ZrTi$_4$Ni intermetallic (P4/mmm, No. 123) was studied in r²SCAN, where its minimum titanium–nickel bond distance d$_{min}$ equals 2.60 Å, its d$_{NN}$(Ti–Ti) equals 2.81 Å and its d$_{NN}$(Zr–Zr) equals 2.98 Å.

NaTi2N3 (Cmcm) was studied in r²SCAN, where its minimum titanium–nitrogen bond distance d$_{min}$ equals 1.86 Å and its minimum sodium–nitrogen bond distance d$_{min}$ equals 2.24 Å.

Hf$_2$ZrPt$_9$ intermetallic (P4/mmm, No. 123) was studied in r²SCAN, where its minimum hafnium–platinum bond distance d$_{min}$ equals 2.83 Å, its d$_{NN}$(Pt–Pt) equals 2.83 Å and its minimum zirconium–platinum bond distance d$_{min}$ equals 2.84 Å.

ScZr$_2$Pt$_9$ intermetallic (P4/mmm, No. 123) was studied in r²SCAN, where its minimum zirconium–platinum bond distance d$_{min}$ equals 2.81 Å, its d$_{NN}$(Pt–Pt) equals 2.83 Å and its minimum scandium–platinum bond distance d$_{min}$ equals 2.83 Å.